According to DFT-r2SCAN, BaAuZn2Al (space group I4mm, tetragonal) has a mean Bader atomic volume of barium of 25.9 Å3, a mean Bader atomic volume of gold of 30.4 Å3, a mean Bader atomic volume of zinc of 20.2 Å3 and a mean Bader atomic volume of aluminum of 16.3 Å3.
At the DFT-r2SCAN level, antiperovskite Gd3AlC shows a mean Bader atomic volume of gadolinium of 20.3 Å3, a mean Bader atomic volume of aluminum of 42.2 Å3 and a mean Bader atomic volume of carbon of 17.6 Å3.
According to DFT-r2SCAN, Cs2Cd2O3 (space group P21/c, monoclinic) has a mean Bader atomic volume of cesium of 31.4 Å3, a mean Bader atomic volume of cadmium of 17.3 Å3 and a mean Bader atomic volume of oxygen of 15.8 Å3.
According to DFT-r2SCAN, ordered AuIn1.5Al0.5 (space group P-4m2, tetragonal) has a mean Bader atomic volume of gold of 28.9 Å3, a mean Bader atomic volume of indium of 21.3 Å3 and a mean Bader atomic volume of aluminum of 11.5 Å3.
According to DFT-r2SCAN, La3Co2In3 (space group C2/m, monoclinic) has a mean Bader atomic volume of lanthanum of 24.3 Å3, a mean Bader atomic volume of cobalt of 17.7 Å3 and a mean Bader atomic volume of indium of 28.9 Å3.
At the DFT-r2SCAN level, Ba7H12Br2 (space group P-6) shows a mean Bader atomic volume of barium of 27.4 Å3, a mean Bader atomic volume of hydrogen of 13.6 Å3 and a mean Bader atomic volume of bromine of 36.5 Å3.
At the DFT-r2SCAN level, Hf8C5N3 (space group R-3m, rhombohedral) shows a mean Bader atomic volume of hafnium of 11.0 Å3, a mean Bader atomic volume of carbon of 13.7 Å3 and a mean Bader atomic volume of nitrogen of 12.7 Å3.
At the DFT-r2SCAN level, K5Pb2F13 (space group C2/m, monoclinic) shows a mean Bader atomic volume of potassium of 19.2 Å3, a mean Bader atomic volume of lead of 12.8 Å3 and a mean Bader atomic volume of fluorine of 16.2 Å3.
At the r2SCAN+rVV10 level, FrCuMgSe2 (space group Cmme, orthorhombic) shows a mean Bader atomic volume of francium of 40.9 Å3, a mean Bader atomic volume of copper of 19.6 Å3, a mean Bader atomic volume of magnesium of 6.5 Å3 and a mean Bader atomic volume of selenium of 38.6 Å3.
According to DFT-r2SCAN, MgIr4Si6 (space group I-42m) has a mean Bader atomic volume of magnesium of 6.0 Å3, a mean Bader atomic volume of iridium of 24.0 Å3 and a mean Bader atomic volume of silicon of 12.2 Å3.
According to r2SCAN+rVV10, Li2GeBr4 (space group Fdd2, orthorhombic) has a mean Bader atomic volume of lithium of 4.0 Å3, a mean Bader atomic volume of germanium of 17.4 Å3 and a mean Bader atomic volume of bromine of 37.2 Å3.
At the DFT-r2SCAN level, Mg2Pt5Ga (space group Pbam) shows a mean Bader atomic volume of magnesium of 4.9 Å3, a mean Bader atomic volume of platinum of 19.8 Å3 and a mean Bader atomic volume of gallium of 11.1 Å3.